AlRu in #221, free-standing [111] NW (diameter 0.96 nm), 28 atoms per unit cell, composition Al14Ru14 by RPBE on rescaled r2SCAN geometries (remark: functionals differ widely on its moments) => largest atomic magnetic moment 0.42 μB, lowest atomic magnetic moment (negative if opposed to the largest) -0.01 μB, net sum of the atomic magnetic moments (per 28-atom cell) 2.76 μB